| compound | space group | method | remark | result |
|---|---|---|---|---|
| SnSi5 | P3m1 | GFN1-xTB (tight binding) | - | elastic constant C44 30.31 GPa; Poisson's ratio (Hill average) 0.301; Vickers hardness (empirical estimate) 5.262 GPa; longitudinal speed of sound in a polycrystal 6.322 km/s; transverse speed of sound in a polycrystal 3.372 km/s; elastic Debye temperature 392.1 K |
| tetragonal Ca2AlTaO6 | #123 | PBE | without LO-TO splitting | top optical phonon 790 cm-1 |